Calculations on a nanosheet of Janus PtSSe (P3m1) (1-layer) with LDA yield an energy of cleavage of 0.40 J/m².

With PBEsol, we obtain for the (110) surface plane of altaite (PbTe) (d_slab = 6.9 Å) an average nearest-neighbour interatomic distance of 3.134 Å, a vertical distance between the film's topmost and bottommost nuclei of 4.438 Å and a minimum interatomic distance of 3.091 Å.